baddeleyite-type hafnium oxide, vacancy–Nb complex (V_O–Nb_Hf), charge -3, spin 1, on the O site with 3 Hf at a mean 2.08 Å, about C1 symmetry, nucleus: Hf with 6 O at 2.11 to 2.46 Å and 1 Nb at 2.78 Å, 2.78 Å from the atom with the most spin by r2SCAN on HSE06 geometries (remark: the ground state is unsure) => Voronoi spin population of the atom 0.076 electrons
zinc blende silicon carbide, Mn substitutional on Si (Mn_Si), 3C polytype, charge +1, spin 1, about Td symmetry, nucleus: Si with 4 C at 1.88 to 1.89 Å, 5.34 Å from the atom with the most spin, mean of 12 alike by r2SCAN on HSE06 geometries (remark: may be spin-contaminated) => Voronoi spin population of the atom 0.000 electrons